{"formula": "Ru (elemental ruthenium)", "sg": "P6₃/mmc", "case": "Os_Ru at the (0001) I2 stacking fault", "xc": "PBEsol on r²SCAN geometries", "remark": "not checked against measurements", "segregation energy (on the site nearest the fault plane, negative if bound) [eV]": 0.015, "segregation energy (on the lowest site near the fault, negative if bound) [eV]": -0.006}
{"formula": "CdTe (cadmium(II) telluride)", "sg": "F-43m", "case": "F substituting for Te at the (111) coherent twin boundary, rotation-type twin, total supercell charge +1", "xc": "HSE06 on r²SCAN geometries", "remark": "not checked against measurements", "segregation energy (on the site nearest the fault plane, negative if bound, from the side of the polar fault on which the guest's energy is lower) [eV]": -0.013}
{"formula": "AlN (aluminium nitride)", "sg": "P6₃mc", "case": "C replacing N at the I_1 fault, (0001) plane,, charge state -1", "xc": "HSE06 on r²SCAN geometries", "remark": "not checked against measurements", "segregation energy (on the site nearest the fault plane, negative if bound, from the side of the polar fault on which the guest's energy is lower) [eV]": 0.016, "segregation energy (on the lowest site near the fault, negative if bound, from the side of the polar fault on which the guest's energy is lower) [eV]": 0.000}
{"formula": "Ir", "sg": "Fm-3m", "case": "Ca on Ir's site at the coherent twin boundary on (111)", "xc": "PBEsol on r²SCAN geometries", "remark": "not checked against measurements; the reference site may not be converged", "segregation energy (on the site nearest the fault plane, negative if bound) [eV]": -0.154, "segregation energy (on the lowest site near the fault, negative if bound) [eV]": -0.145}